First-principles data

formula  symmetry  functional  result
Pb2TiO6  #60  r²SCAN+rVV10  formation energy from the elements -1.81 eV atom⁻¹
Mo3ReSi8  #154  DFT-r2SCAN  magnetic moment 0.00 Bohr magnetons per atom